DFT results

## hydroxylated α-Al2O3(1-102), with 4.1 terminal OH and 4.1 bridging OH per nm², etch step *Al + *OH + HBr(g) → *Al-Br + H2O(g) (HBr turning OH into H2O), periodic surface cell, 1.22 nm² in area
r²SCAN+rVV10 results
length of the new Al-Br bond in the product: 2.45 Å